DFT results

With RPBE, we obtain for substitutional Ir (Ir_Sc) in the off-centre configuration in scandium trialuminide (No. 221) (remark: not checked against measurements) a formation energy relative to that of Ir's most stable site (extreme Al-rich limit, where a native defect costs no energy) of 0.13 eV, a formation energy relative to that of Ir's most stable site (extreme Sc-rich limit, where a native defect costs no energy) of 3.10 eV and a formation energy relative to that of Ir's most stable site (chemical potentials midway between their two extremes) of 1.61 eV. Calculations on Ir_Ni in nickel monoaluminide (No. 221) with PBEsol (remark: not checked against measurements) yield a formation energy relative to that of Ir's most stable site (extreme Ni-rich limit, where a native defect costs no energy) of 0.00 eV, a formation energy relative to that of Ir's most stable site (extreme Al-rich limit, where a native defect costs no energy) of 0.00 eV and a formation energy relative to that of Ir's most stable site (chemical potentials midway between their two extremes) of 0.00 eV.